Calculated properties

ωB97M-V//r2SCAN+rVV10 predicts that the reaction O-H* + VO(OiPr)3 → O-V(OH)(OiPr)3* (addition across a double bond) on hydroxylated α-cristobalite SiO₂(101) with 4.9 single silanols per nm² (1.63 nm² slab cell) (remark: not checked against measurements) has an adsorption energy before reaction (negative if bound) of -1.26 eV, a reaction energy (from the separated reactants to the product) of -0.43 eV and a reaction energy (from the separated reactants to the product, at the best site found) of -0.70 eV. HSE06-D3(BJ)//r2SCAN+rVV10 gives the etch step (*Ge)2(*SiH)Ge• + CF4(g) → (*Ge)2(*SiH)GeF + CF3(g) (the dangling bond taking F from CF4) on H-terminated Si₀.₅Ge₀.₅(100)-(2×1) with one H per dimer atom (periodic slab with a lateral area of 1.22 nm²) (remark: not checked against measurements; one random arrangement of the alloy) an adsorption energy before reaction (negative if bound) of -0.14 eV, a reaction energy (from the separated reactants to the separated products) of 0.77 eV, a reaction energy (from the separated reactants to the adsorbed products, before desorption) of 0.61 eV and a desorption energy of the gaseous product of 0.16 eV. r2SCAN+rVV10 gives the reaction SiH2(g) + Cl* → SiH2Cl* (insertion in a surface bond) at a surface Ge atom on Cl-covered Ge(001)-2×1 (2.56 nm² cell) (remark: not checked against measurements; a structure isn't fully relaxed) an adsorption energy before reaction (negative if bound) of -1.27 eV. HSE06-D3(BJ)//r2SCAN+rVV10 predicts that the reaction NH3(g) + CH3* → NH2* + CH4(g) (exchange with a surface group; the molecule's H atom bonds to the surface group's C atom, and the rest of the molecule stays on the surface) at a surface In atom on InN (101̄0) surface, otherwise clean (neighbouring N site occupied by H, cell area 1.61 nm²) (remark: not checked against measurements) has an adsorption energy before reaction (negative if bound) of -1.52 eV, a reaction energy (from the separated reactants to the separated products) of -0.53 eV and a reaction energy (from the separated reactants to the adsorbed products, before desorption) of -0.60 eV. RPBE//r2SCAN+rVV10 gives the reaction AlMe2(OiPr) → AlMe(OiPr)* + Me* (dissociative adsorption) on bare Al(111) (1.10 nm² cell) (remark: not checked against measurements) an adsorption energy before reaction (negative if bound) of -0.33 eV, a reaction energy (from the separated reactants to the product) of 0.18 eV and a reaction energy (from the separated reactants to the product, at the best site found) of -0.08 eV. RPBE//r2SCAN+rVV10 predicts that the reaction (O)2Ti(NMe2)2* + H2O → (O)2Ti(NMe2)(OH)* + HNMe2 (co-reactant's ligand exchange; following O-H* + Ti(NMe2)4 → O-Ti(NMe2)3* + HNMe2 and then O-H* + O-Ti(NMe2)3* → (O)2Ti(NMe2)2* + HNMe2; the grafted Ti is bonded to two O of the surface) on anatase TiO₂(001) surface hydroxylated with 4.7 singly coordinated (terminal) OH per nm² (1.28 nm² slab cell) (remark: not checked against measurements; other bonds change too; the starting fragment isn't quite the equation's) has an adsorption energy before reaction (negative if bound) of -0.29 eV. rev-vdW-DF2//r2SCAN+rVV10 gives the reaction RuCp2 → C10H9Ru* + H* (dissociative adsorption) on clean iridium (111) surface (1.02 nm² slab cell) (remark: not checked against measurements) an adsorption energy before reaction (negative if bound) of -0.70 eV, a reaction energy (from the separated reactants to the product) of -1.17 eV and a reaction energy (from the separated reactants to the product, at the best site found) of -1.19 eV. RPBE//r2SCAN+rVV10 gives the reaction N-H* + AlMe3 → N-AlMe2* + CH4 (first ligand exchange) on (NH₂ + H)/GaN(101̄0) at a coverage of one NH₂ on each surface Ga and one H on each surface N (periodic cell with a 0.99 nm² cross section) (remark: not checked against measurements) an adsorption energy before reaction (negative if bound) of -0.25 eV, a reaction energy (from the separated reactants to the separated products) of -1.33 eV, a reaction energy (from the separated reactants to the separated products, at the best site found) of -1.36 eV, a reaction energy (from the separated reactants to the adsorbed products, before desorption) of -1.14 eV and a desorption energy of the gaseous product of -0.19 eV. rev-vdW-DF2//r2SCAN+rVV10 gives the reaction O-H* + SiCl4 → O-SiCl3* + HCl (first ligand exchange) on chlorinated α-Al₂O₃(0001) with 5.1 terminal Cl and 5.1 bridging OH per nm² (periodic cell with a 1.37 nm² cross section) (remark: not checked against measurements) an adsorption energy before reaction (negative if bound) of -0.23 eV, a reaction energy (from the separated reactants to the separated products) of 1.77 eV, a reaction energy (from the separated reactants to the separated products, at the best site found) of 1.56 eV, a reaction energy (from the separated reactants to the adsorbed products, before desorption) of 1.62 eV and a desorption energy of the gaseous product of 0.15 eV. r2SCAN+rVV10 gives the reaction B(CH3)3(g) → B(CH3)2* + CH3* (dissociative adsorption) at two neighbouring top atoms (bare C and bare C) on otherwise hydrogen-terminated diamond(111) (0.88 nm² slab cell) (remark: not checked against measurements; a structure isn't fully relaxed; its electronic state is in doubt) an adsorption energy before reaction (negative if bound) of -0.42 eV and a reaction energy (from the separated reactants to the product) of -2.25 eV. HSE06-D3(BJ)//r2SCAN+rVV10 predicts that the etch step (*Si)2(*SiH)Si• + CH2F2(g) → (*Si)2(*SiH)SiF + CH2F(g) (the dangling bond taking F from CH2F2) on dimerized Si(100)-(2×1) with one terminal Si-H bond per dimer atom (periodic slab with a lateral area of 1.18 nm²) (remark: not checked against measurements) has an adsorption energy before reaction (negative if bound) of -0.18 eV, a reaction energy (from the separated reactants to the separated products) of -0.48 eV, a reaction energy (from the separated reactants to the adsorbed products, before desorption) of -0.67 eV and a desorption energy of the gaseous product of 0.18 eV. RPBE//r2SCAN+rVV10 predicts that the reaction O-H* + SiH2I2 → O-SiH2I* + HI (first ligand exchange) on amorphous InGaZnO4 with 6.9 OH per nm² (1.16 nm² cell) (remark: not checked against measurements; one patch of a glass that a learned potential made) has an adsorption energy before reaction (negative if bound) of 0.19 eV, a reaction energy (from the separated reactants to the separated products) of -0.37 eV, a reaction energy (from the separated reactants to the adsorbed products, before desorption) of 0.00 eV and a desorption energy of the gaseous product of -0.37 eV.